First-principles data

Within r2SCAN+rVV10, a C atom (bonded to H, 2 C and Sr; one of 10 alike) of gaseous bis(cyclopentadienyl)strontium (SrCp2) (isolated molecule) is found to have a bond length C-H of 1.08 Å, a bond length C-C of 1.41 Å and a bond length C-Sr of 2.78 Å.

A C atom (bonded to H, 2 C and Te; one of 2 alike) of gaseous diisopropyltellurium (Te(iPr)2) (isolated molecule) was studied in r2SCAN+rVV10, where its bond length C-H equals 1.09 Å, its bond length C-C equals 1.52 Å and its bond length C-Te equals 2.18 Å.

Within r2SCAN+rVV10, a C atom (bonded to H, 2 C and Mg; one of 5 alike) of intact adsorbed MgCp2 on hydroxylated α-Al2O3(0001), with 15.3 bridging OH per nm² (coverage 0.73 per nm²) (remark: partly dissociated, with a bond stretched by over 18%) is found to have a bond length C-H of 1.08 Å, a bond length C-C of 1.41 Å, a bond length C-Mg of 2.44 Å and a height above the adsorbate-free surface's top heavy atom of 3.6 Å.

A C atom (in C2H5S; bonded to 3 H and C) of the adsorbed product of the step OH* + EtSH → SEt* + H2O on hydroxylated bixbyite In2O3(111), with 3.4 bridging OH per nm² (coverage 0.56 per nm²) was studied in r2SCAN+rVV10 (remark: the product may have lower forms), where its bond length C-H equals 1.09 Å, its bond length C-C equals 1.52 Å and its height above the adsorbate-free surface's top heavy atom equals 2.4 Å.

A C atom (in a molecule with no bond to the surface; bonded to 3 H and C) of intact adsorbed Si(nPr)(OMe)3 on amorphous SiO2 with 4.1 Si-CH3 per nm² (coverage 0.69 per nm²) was studied in r2SCAN+rVV10 (remark: one small patch, and a learned potential made the glass), where its bond length C-H equals 1.09 Å, its bond length C-C equals 1.52 Å and its height above the adsorbate-free surface's top heavy atom equals 1.6 Å.

Within r2SCAN+rVV10, a C atom (bonded to H, O and C) of intact adsorbed benzaldehyde on HfO2 (amorphous, 6.7 surface OH per nm²) (coverage 0.84 per nm²) (remark: one small patch, and a learned potential made the glass) is found to have a bond length C-H of 1.10 Å, a bond length C-O of 1.23 Å, a bond length C-C of 1.45 Å and a height above the adsorbate-free surface's top heavy atom of -1.2 Å.

Within r2SCAN+rVV10, a C atom (bonded to 2 H, O and C) of gaseous 1-methoxy-2-methyl-2-propanol (Hmmp) (isolated molecule) is found to have a bond length C-H of 1.10 Å, a bond length C-O of 1.42 Å and a bond length C-C of 1.52 Å.

Within r2SCAN+rVV10, a C atom (bonded to 3 H and Si; one of 2 alike) of gaseous dimethylsilane (SiH2Me2) (isolated molecule) is found to have a bond length C-H of 1.09 Å and a bond length C-Si of 1.87 Å.

A C atom (in C2H6Al; bonded to 3 H and Al) of reacted AlMe3 (split into C2H6Al (on O and Ru) and CH3 (on Ru)) on Ru(0001), with a quarter layer of O in hcp hollows (2×2) (coverage 0.99 per nm²) was studied in r2SCAN+rVV10 (remark: other products may be lower), where its bond length C-H equals 1.09 Å, its bond length C-Al equals 1.95 Å and its height above the adsorbate-free surface's top heavy atom equals 2.7 Å.

A C atom (bonded to 2 H and 2 C; one of 2 alike) of gaseous trimethyl(pyrrolidino)silane (SiMe3(NC4H8)) (isolated molecule) was studied in r2SCAN+rVV10, where its bond length C-H equals 1.09 Å and its bond length C-C equals 1.53 Å.

A C atom (in C9H24HfN3; bonded to 3 H and N; one of 3 alike) of the adsorbed product of the step Si-H* + Hf(NEtMe)4 → Si-Hf(NEtMe)3* + HNEtMe on H-terminated Si(111) (one H per top-layer Si atom) (coverage 0.87 per nm²) was studied in r2SCAN+rVV10 (remark: the product may have lower forms), where its bond length C-H equals 1.10 Å, its bond length C-N equals 1.45 Å and its height above the adsorbate-free surface's top heavy atom equals 3.6 Å.

Within r2SCAN+rVV10, a C atom (bonded to H and 2 C; one of 2 alike) of gaseous 1,3-butadiene (isolated molecule) is found to have a bond length C-H of 1.09 Å, a shortest bond length C-C of 1.34 Å and a longest bond length C-C of 1.45 Å.

Within r2SCAN+rVV10, a C atom (bonded to H and 2 C; one of 2 alike) of intact adsorbed RuCp2 on bare Mo(110) (coverage 0.89 per nm²) (remark: partly dissociated, with a bond stretched by over 18%) is found to have a bond length C-H of 1.08 Å, a bond length C-C of 1.41 Å and a height above the adsorbate-free surface's top heavy atom of 3.2 Å.

A C atom (in C6H6N; bonded to H and 2 C, and to Co of the surface; one of 2 alike) of the adsorbed product of the step aniline → NHPh* + H* (aniline dissociates at a bond to H) on pristine cobalt (0001) substrate (coverage 1.19 per nm²) was studied in r2SCAN+rVV10 (remark: the product may have lower forms), where its bond length C-H equals 1.08 Å, its bond length C-C equals 1.43 Å, its bond length C-Co (to the surface) equals 2.07 Å and its height above the adsorbate-free surface's top heavy atom equals 2.2 Å.

Within r2SCAN+rVV10, a C atom (in C2H6Ga; bonded to 3 H and Ga; one of 2 alike) of reacted GaMe3 (split into C2H6Ga (on Al) and CH3 (on Al)) on pristine aluminum (111) substrate (coverage 0.91 per nm²) (remark: other products may be lower) is found to have a bond length C-H of 1.09 Å, a bond length C-Ga of 1.99 Å and a height above the adsorbate-free surface's top heavy atom of 3.4 Å.

Within r2SCAN+rVV10, a C atom (bonded to H, 2 C and Ru; one of 5 alike) of intact adsorbed RuCp2 on pristine tungsten (110) substrate (coverage 0.88 per nm²) (remark: partly dissociated, with a bond stretched by over 18%) is found to have a bond length C-H of 1.08 Å, a shortest bond length C-C of 1.43 Å, a longest bond length C-C of 1.48 Å, a bond length C-Ru of 2.21 Å and a height above the adsorbate-free surface's top heavy atom of 2.9 Å.

Within r2SCAN+rVV10, a C atom (bonded to 3 H and C; 4.0 Å above the adsorbate-free surface's top heavy atom) of intact adsorbed iPrOH on clean (110)-oriented NiAl surface (coverage 1.08 per nm²) is found to have a bond length C-H of 1.09 Å and a bond length C-C of 1.51 Å.

A C atom (in C6H5CoO; bonded to H, 2 C and Co; one of 5 alike) of the adsorbed product of the step CoCp(CO)2 → Co(C5H5)(CO)* + CO* on pristine iridium (111) substrate (coverage 0.98 per nm²) was studied in r2SCAN+rVV10 (remark: the product may have lower forms), where its bond length C-H equals 1.08 Å, its bond length C-C equals 1.42 Å, its bond length C-Co equals 2.08 Å and its height above the adsorbate-free surface's top heavy atom equals 3.5 Å.

A C atom (bonded to 3 H and C) of gaseous butylphosphonic acid (BuPO3H2) (isolated molecule) was studied in r2SCAN+rVV10, where its bond length C-H equals 1.09 Å and its bond length C-C equals 1.52 Å.

A C atom (in C2H5Zn; bonded to 2 H, C and Zn) of the adsorbed product of the step ZnEt2 → ZnEt* + Et* on pristine rhodium (111) substrate (coverage 1.01 per nm²) was studied in r2SCAN+rVV10 (remark: the product may have lower forms), where its bond length C-H equals 1.09 Å, its bond length C-C equals 1.53 Å, its bond length C-Zn equals 1.96 Å and its height above the adsorbate-free surface's top heavy atom equals 3.9 Å.

A H interstitial adjacent to interstitial C (H(i)–C(i)) in 4H-SiC (P63mc) (4H polytype, charge +1, Cs symmetry) was studied in HSE06 at r2SCAN's lattice, where its bond length C-H (at the defect) equals 1.093 Å.

Within r2SCAN+rVV10, a C atom (in C2H5; bonded to 2 H and C, and to Ga of the surface) of reacted ZnEt2 (split into C2H5Zn (on As) and C2H5 (on Ga)) on clean (110)-oriented GaAs surface (coverage 0.74 per nm²) (remark: other products may be lower) is found to have a bond length C-H of 1.09 Å, a bond length C-C of 1.52 Å, a bond length C-Ga (to the surface) of 1.98 Å and a height above the adsorbate-free surface's top heavy atom of 1.6 Å.

A C atom (in C4H10Al; bonded to 3 H and C; one of 2 alike) of the adsorbed product of the step N-H* + AlEt3 → N-AlEt2* + C2H6 on AlN(10-10), with one NH2 on each top Al and one H on each top N (coverage 1.08 per nm²) was studied in r2SCAN+rVV10 (remark: the product may have lower forms), where its bond length C-H equals 1.09 Å, its bond length C-C equals 1.54 Å and its height above the adsorbate-free surface's top heavy atom equals 2.6 Å.

A C atom (bonded to H and 2 C; C-C 1.35 to 1.46 Å; the lower in binding energy of 2 such) of gaseous 1-ethylcyclopentadiene (EtCpH) (isolated molecule) was studied in r2SCAN+rVV10, where its bond length C-H equals 1.08 Å.

Within r2SCAN+rVV10, a C atom (in C6H19N2Si, which has no bond to the surface; bonded to 3 H and N; C-N 1.49 Å; one of 3 alike) of reacted SiMe2(NMe2)2 (turned into C6H19N2Si (with H from the slab, with no bond to the surface)) on OH-terminated anatase TiO2(001) (4.7 terminal OH nm⁻²) (coverage 0.78 per nm²) (remark: the real surface's full reconstruction is left out; other products may be lower) is found to have a bond length C-H of 1.09 Å and a height above the adsorbate-free surface's top heavy atom of 2.0 Å.

Within r2SCAN+rVV10, a C atom (in C9H24HfN3; bonded to 3 H and C; one of 3 alike) of the adsorbed product of the step Hf(NEtMe)4 → Hf(NEtMe)3* + NEtMe* on bare monoclinic ZrO2(-111) (coverage 0.75 per nm²) (remark: the product may have lower forms) is found to have a bond length C-H of 1.09 Å, a bond length C-C of 1.52 Å and a height above the adsorbate-free surface's top heavy atom of 3.5 Å.

A C atom (bonded to H, O and 2 C) of intact adsorbed AlMe2(OiPr) on bare RuAl(110) (coverage 1.00 per nm²) was studied in r2SCAN+rVV10 (remark: at best metastable, as a reacted form is lower), where its bond length C-H equals 1.10 Å, its bond length C-O equals 1.43 Å, its shortest bond length C-C equals 1.51 Å, its longest bond length C-C equals 1.52 Å and its height above the adsorbate-free surface's top heavy atom equals 3.1 Å.

Within r2SCAN+rVV10, a C atom (bonded to H, N and 2 C; one of 2 alike) of gaseous (di-sec-butylamino)silane (SiH3(NsBu2)) (isolated molecule) is found to have a bond length C-H of 1.10 Å, a bond length C-N of 1.47 Å and a bond length C-C of 1.53 Å.

Within r2SCAN+rVV10, a C atom (in C9H17N2Zr; bonded to H, 2 C and Zr; one of 5 alike) of the adsorbed product of the step O-H* + ZrCp(NMe2)3 → O-Zr(C5H5)(NMe2)2* + HNMe2 on hydroxylated (0001) surface of hexagonal La2O3 with 10.0 OH groups per nm² (coverage 0.83 per nm²) (remark: one of several forms of this termination; the surface is metastable, as it has a lower form; the product may have lower forms) is found to have a bond length C-H of 1.08 Å, a bond length C-C of 1.41 Å, a bond length C-Zr of 2.58 Å and a height above the adsorbate-free surface's top heavy atom of 3.5 Å.

A C atom (in CH3; bonded to 3 H, and to O of the surface) of reacted AlMe2Cl (split into CH3AlCl (on O) and CH3 (on O)) on clean a-InGaZnO4 slab (coverage 0.86 per nm²) was studied in r2SCAN+rVV10 (remark: one small patch, and a learned potential made the glass; other products may be lower), where its bond length C-H equals 1.09 Å, its bond length C-O (to the surface) equals 1.43 Å and its height above the adsorbate-free surface's top heavy atom equals 1.4 Å.

A C atom (bonded to 3 H and C; one of 2 alike) of gaseous isopropanol (iPrOH) (isolated molecule) was studied in r2SCAN+rVV10, where its bond length C-H equals 1.09 Å and its bond length C-C equals 1.51 Å.

A C atom (bonded to 3 H and Pt; 5.5 Å above the adsorbate-free surface's top heavy atom; one of 2 alike) of intact adsorbed Pt(MeCp)Me3 on bare CoSi2(111), ending in a Si-Co-Si trilayer (coverage 0.91 per nm²) was studied in r2SCAN+rVV10, where its bond length C-H equals 1.09 Å and its bond length C-Pt equals 2.05 Å.